| Formula | Space group | Case | Method | Remark | Result | expt. |
|---|---|---|---|---|---|---|
| TiIrAl3 | Pm-3m | neutral Ir vacancy, 30-atom cell | r2SCAN | - | density of states within about 0.4 eV of the Fermi level 0.618 states/eV per atom; spin polarisation near the Fermi level 30.73 %; net spin moment of the cell 5.514 μB; largest spin moment on one atom 1.004 μB | - |
| Hf8Sn(100) surface | I4/mmm | 18.9 Å thick film | vdW-DF-C09 | - | density of states within about 0.2 eV of the Fermi level 1.061 states/eV per atom | - |
| Hf3Co4Ge4 | C2/m | - | HSE06 | - | density of states within about 0.4 eV of the Fermi level 0.362 states/eV per atom | - |
| RuTlF6 | R-3 | Co_Ru, substituted fraction x = 1/4 | PBEsol | doubtful: the moment doesn't fit the electron count, so bands are partly filled on this k-mesh | theoretical widest gap near the Fermi level 0.672 eV; theoretical gap between filled and empty levels 0.000 eV | - |
| VPt3(0001) surface | P63/mmc | 6.7 Å thick film | AM05 | doubtful | work function 5.3 eV | - |
| 3R-WS2 | R3m | - | r²SCAN+D3(BJ) | - | lattice constant a 3.171 Å; lattice constant c 18.56 Å; density 7.646 g/cm³; mean distance to the nearest neighbour 2.405 Å; mean distance from S to its 3 nearest neighbours 2.405 Å | a = 3.158, c = 18.49 Å (3R), density 7.73 g/cm³ (3R) |
| ordered Si0.5Sn0.5(010) surface | Pnnm | 12.7 Å layer with hydrogen surface passivation | PBEsol | - | surface energy relative to the bulk and H2 molecules 0.302 J/m² | - |
| AgC4N3 | Cm | Se substituting for C (site 3 of 3), 1 in 16 | r²SCAN+D3(BJ) | - | substitution energy 2.0 eV | - |
| Ag2SnSSe2 | Cmc21 | (010) surface, 10.9 Å film | HSE06 | - | mean distance to the nearest neighbour 2.498 Å; distance between the film's outermost nuclei 9.034 Å; shortest distance between two atoms 2.308 Å | - |
| Ba2Al7Ge | P-4m2 | Sn_Al (site 3 of 5), substituted fraction x = 1/28 | r2SCAN | - | substitution energy -0.2 eV | - |
| Ti5MoC4Si2 | P3m1 | neutral Ti_Mo, cell size N_atoms = 48 | r2SCAN | - | density of states within about 0.4 eV of the Fermi level 0.313 states/eV per atom | - |
| Mg6Pt5Au | P2/m | - | r2SCAN | - | lattice constant a 4.636 Å; lattice constant b 5.949 Å; lattice constant c 6.927 Å | - |
| Sc4Ta2BC3 | P1 | - | r2SCAN | - | volume 15 Å³/atom | - |
| Rh2AgSn2 | P4/mbm | - | PBEsol | - | bulk modulus 156 GPa | - |
| CaMnF6 | R-3 | Cu_Ca, substituted fraction x = 1/4 | mBEEF | - | net spin moment of the cell 13 μB; largest spin moment on one atom 2.762 μB | - |
| Ti3Co | Imm2 | - | PBEsol | without LO-TO splitting | highest zone-center phonon 256 cm-1 | - |
| Ba3In2Bi4 | - | film with its surfaces parallel to the (010) planes, roughly 7 angstroms thick, using the ordered phase's crystallographic axes, outermost indium atoms replaced by thallium | PBEsol | - | work function 3.4 eV | - |
| KH3Cu2S2O10 | C2/m | neutral S_i, cell size N_atoms = 36 | r2SCAN | - | theoretical widest gap near the Fermi level 1.900 eV; theoretical gap between filled and empty levels 0.505 eV | - |
| TaW3Se6Te2 | P-6m2 | neutral V_W (next to 6 Se), cell size N_atoms = 36 | r²SCAN+rVV10 | - | mean outward shift of the defect site's first shell of neighbours 0.074 Å; largest shift of a host atom 0.102 Å | - |
| Sc6TeS4 | C2/m | - | PET-OMat-S (machine-learned potential) | - | formation energy -1.5 eV/atom | - |
| Ag2IrF6 | P-31m | - | N12 | - | density of states within about 0.4 eV of the Fermi level 0.603 states/eV per atom; spin polarisation near the Fermi level -51.44 %; largest spin moment on one atom 0.644 μB | - |
| Sr2Bi2O2Se3 | C2/m | (010) surface, 4.1 Å film | HSE12 | - | theoretical smallest direct gap 3.362 eV | - |
| V3WCr | C2/m | (001) surface, 5.8 Å film | PBEsol | - | work function 3.9 eV | - |
| Pb6S5Te(100) surface | C2/m | 10.4 Å thick film | AM05 | - | theoretical band gap 0.8 eV | - |
| W2Si | I4/mcm | Ga_Si, substituted fraction x = 1/8 | PBEsol | - | substitution energy 1.3 eV | - |
| SrCaPt8B2 | P-31m | neutral V_Pt (13-fold site), pure-element reservoirs, 36-atom supercell | HSE06 | doubtful: it includes the strain energy of another functional's geometry | formation energy 2.0 eV | - |
| Y3RuGa3Ge2 | P31m | - | r2SCAN | - | lattice constant a 6.970 Å; lattice constant c 4.213 Å | - |
| MnHgC4N4Se4 | I-4 | Si substituting for C, 1 in 8 | r2SCAN | - | net spin moment of the cell 10 μB; largest spin moment on one atom 4.157 μB | - |
| CdZn4S2Se3(11-20) surface | R3m | 7.9 Å thick film | PBEsol | - | electron affinity 3.9 eV | - |
| PdNi3Ga3Al | R3 | neutral C interstitial, 32-atom cell, from the pure elements | HSE06 | doubtful: it includes the strain energy of another functional's geometry | formation energy 3.0 eV | - |
| Rh3Ni(111) surface | Pm-3m | 4.3 Å thick film | PBEsol | - | magnetic moment 0.4 μB/atom | - |
| Ba2H3I(11-20) surface | P-3m1 | 4.4 Å thick film | HSE06 | - | distance between the film's outermost nuclei 2.549 Å; shortest distance between two atoms 2.570 Å | - |